Neutral antisite silicon on the carbon sublattice in SnSi$_{3}$C$_{4}$ (space group P$\bar{4}$3m) (32-atom cell, chemical potentials of the pure elements) was studied in DFT (PBEsol), where its formation energy E$_{f}$ equals 2.9 eV. Within WC, nitrogen replacing oxygen in HfZrS$_{3}$O (space group Amm2) (substitution level 1/4) (remark: doubtful) is found to have a DOS within ~0.4 eV of E$_{F}$ of 0.176 states/eV per atom. Within r2SCAN meta-GGA, the (0001) surface of hcp Mn (space group P63/mmc) (8.0 Å film) (remark: doubtful) is found to have a DOS within ~0.2 eV of E$_{F}$ of 0.975 states/eV per atom. V$_{2}$CoNi$_{3}$Sn$_{2}$ (space group Pn$\bar{3}$m) was studied in DFT (PBE), where its magnetic moment equals 0.3 μB/atom. Fe$_{2}$Co (space group Fmmm) was studied in DFT (PBE), where its DOS within ~0.2 eV of E$_{F}$ equals 0.664 states/eV per atom, its mean magnitude of the group velocity on the Fermi surface equals 3.873 10⁵ m/s, its spin polarisation near the Fermi level equals -41.34 % and its maximum atom-resolved spin moment equals 2.534 μB. Within DFT (PBEsol), a neutral lutetium monovacancy (site 2 of 2) in cubic Lu$_{2}$O$_{3}$ (O-rich limit, 40-atom supercell) (remark: doubtful) is found to have a formation energy E$_{f}$ of 4.1 eV. A sheet of Pt4SeS3Te4 was studied in GLLB-SC, where its hole eff. mass (directional harmonic avg.) equals 1.022 m₀. Within DFT-LDA, a (100) slab of Co$_{2}$NiSi$_{6}$ (space group I4/mmm) (thickness t = 3.8 Å) (remark: doubtful: it includes the strain energy of another functional's geometry) is found to have an E$_{surf}$ of 1.9 J m-2. In$_{2}$Ga$_{3}$As$_{5}$ (space group C2) was studied in DFT-LDA, where its atomic volume equals 24 Å^3/atom. The (11-20) surface of Ga3AsSb2 (space group P3m1) (8.6 Å film) was studied in r2SCAN+D4, where its electron affinity (EA) equals 4.0 eV. A neutral aluminum monovacancy (site 1 of 2) in InAlAs$_{2}$ (space group R3m) (32-atom cell, chemical potentials of the pure elements) was studied in DFT (PBE) (remark: doubtful: it includes the strain energy of another functional's geometry), where its formation energy E$_{f}$ equals 3.2 eV. Within SevenNet-l3i5+D3(BJ) (machine-learned potential), Te substituting for S in In3GaSe3S (space group P3m1) (1 in 4) is found to have a substitution energy E$_{sub}$ of 0.8 eV. Within PW91, the (100) surface of rutile VO2 (space group P42/mnm) (4.5 Å film) is found to have a magnetic moment of 0.3 μB/atom. Indium replacing silicon (site 2 of 2) in SiGe (space group P6$_{3}$mc) (substitution level 1/16) was studied in AM05 (remark: doubtful: it includes the strain energy of another functional's geometry), where its substitution energy E$_{sub}$ equals 1.0 eV. A (10$\bar{1}$0) slab of Cd$_{6}$S$_{3}$TeSe$_{2}$ (space group P31m) (thickness t = 6.5 Å) was studied in DFT (PBE), where its calculated smallest valence-to-conduction band gap at the same k-point equals 1.771 eV. BaHfO$_{2}$ (space group R3m) was studied in MACE-MPA-0 (machine-learned potential), where its formation energy from the elements equals -2.5 eV/atom.